Au$_{2}$SnS$_{2}$Se in #36 by HSE06 hybrid DFT → calculated lowest direct band-gap energy E$_{dir}$ 2.196 eV, reciprocal of the direction-averaged inverse hole effective mass 0.945 m_0
Ca$_{2}$SrAl$_{2}$As$_{4}$ in #12 by HSE06 hybrid DFT (remark: doubtful) → calculated lowest direct band-gap energy E$_{dir}$ 0.658 eV
Sr$_{2}$CdZnO$_{2}$S$_{2}$ in #156 by HSE06 hybrid DFT → calculated lowest direct band-gap energy E$_{dir}$ 3.192 eV, reciprocal of the direction-averaged inverse hole effective mass 0.597 m_0, G$_{VRH}$ 29.80 GPa, VRH Young's modulus 77.49 GPa, elastic modulus C$_{11}$ 109.9 GPa, elastic modulus C$_{12}$ 48.44 GPa
GaBPAs in #160, +1.2% (0001) biaxial strain by r2SCAN meta-GGA → calculated lowest direct band-gap energy E$_{dir}$ 1.294 eV
In$_{2}$GaAlSe$_{4}$ in #82, in the unit cell of In$_{2}$GaAlS$_{4}$ by GGA-PBEsol → calculated lowest direct band-gap energy E$_{dir}$ 1.064 eV
C$_{18}$H$_{12}$IN$_{3}$O$_{3}$ in #2 by HSE06+D3 → calculated lowest direct band-gap energy E$_{dir}$ 3.027 eV
TiSi4C5 in R3m, +1% uniaxial strain along [1-100] by GFN1-xTB (tight binding) → calculated lowest direct band-gap energy E$_{dir}$ 0.878 eV
WO$_{2}$ in #160 by HSE06+D3(BJ) → calculated lowest direct band-gap energy E$_{dir}$ 2.311 eV
SrMg$_{2}$As$_{2}$O$_{8}$ in #148 by r2SCAN meta-GGA → calculated lowest direct band-gap energy E$_{dir}$ 4.321 eV
CuTiO$_{3}$ in #2 by HSE06 hybrid DFT → calculated lowest direct band-gap energy E$_{dir}$ 3.584 eV, maximum spin magnetic moment on a single atom 0.731 Bohr magnetons
Cl in #64 by QSGW → calculated lowest direct band-gap energy E$_{dir}$ 7.574 eV
TiSeS4 in P2/m by DD-RSH-CAM → calculated lowest direct band-gap energy E$_{dir}$ 1.039 eV
wurtzite-stannite Cu$_{2}$ZnSiS$_{4}$, uniaxially strained by +1.5% along [010] by HSE06 hybrid DFT → calculated lowest direct band-gap energy E$_{dir}$ 2.747 eV; vs measured: unstrained Cu2ZnSiS4 (wurtz-stannite, Pmn21): smallest direct gap = 3.39 eV (single crystal, E perpendicular to c, extrapolated to 0 K, piezoreflectance)
C$_{16}$F$_{8}$I$_{2}$ in #14 by DD-r2SCANH → calculated lowest direct band-gap energy E$_{dir}$ 3.999 eV
C$_{18}$H$_{18}$Br$_{2}$N$_{2}$O$_{2}$ in #2 by GW (G₀W₀@PBEsol) → calculated lowest direct band-gap energy E$_{dir}$ 5.541 eV
LaScAl$_{2}$O$_{6}$ in #164, uniaxial strain ∥ [11$\bar{2}$0]: +1.5%, transverse dimensions constant by PBE0 → calculated lowest direct band-gap energy E$_{dir}$ 6.081 eV, median photon energy of the optical transitions 11.76 eV
HfZrO$_{2}$Se$_{2}$ in #25, pressure: 10 GPa by HSE06@PBE → calculated lowest direct band-gap energy E$_{dir}$ 1.807 eV
CdAlAsTe in R3m by HSE06 hybrid DFT → calculated lowest direct band-gap energy E$_{dir}$ 0.951 eV
Pb$_{5}$Sn$_{2}$Se$_{2}$Te$_{5}$ in #160 by HSE06 hybrid DFT → calculated lowest direct band-gap energy E$_{dir}$ 0.774 eV
C$_{6}$H$_{6}$BFO$_{2}$ in #14, +1% (010) biaxial strain by RS-DDH → calculated lowest direct band-gap energy E$_{dir}$ 6.659 eV
MgAl$_{2}$TiO$_{6}$ in #164 by HSEsol → calculated lowest direct band-gap energy E$_{dir}$ 1.209 eV
PtN$_{2}$O$_{2}$ in #166 by HSE06+D3(BJ) → calculated lowest direct band-gap energy E$_{dir}$ 3.941 eV, median photon energy of the optical transitions 7.206 eV
ZnO in #160 by TASK → calculated lowest direct band-gap energy E$_{dir}$ 2.026 eV; vs measured: ZnO (P63mc): band gap = 3.44 eV (0 K)
BaZnO$_{2}$ in #152, uniaxial strain ∥ [0001]: +2%, transverse dimensions constant by r2SCANh → calculated lowest direct band-gap energy E$_{dir}$ 3.600 eV